First-principles data

Compound & Symmetry & System & Functional & Relative O-p weight at the valence band edge of the isolated layer [%] & Relative F-s weight at the conduction band edge of the isolated layer [%] & Proportion of fluorine p states at the bottom of the conduction band of a free-standing single layer [%] & Relative H-s weight at the conduction band edge of the isolated layer [%] & Relative Na-s weight at the conduction band edge of the isolated layer [%] & Relative O-s weight at the conduction band edge of the isolated layer [%] \\
\hline
(H3O)Na2(HF)(HF2)2F & C2/m & orbitals: F H Na O & r²SCAN+rVV10 & 49 & 16 & 1 & 15 & 62 & 2 \\